| Compound | Space group | System | Functional | Computed band gap [eV] |
|---|---|---|---|---|
| Zn3CdSn2O8 | Pm | - | PBEsol | 0.71 |
| HfSSe | P3m1 | - | PBE0@PBE | 1.97 |
| PtSnS2Se2 | - | 2D slab, -1.2% biaxial strain in its plane | PBE | 0.82 |
| Mg3HgS2Se2 | Cm | - | HSE06@PBE | 2.22 |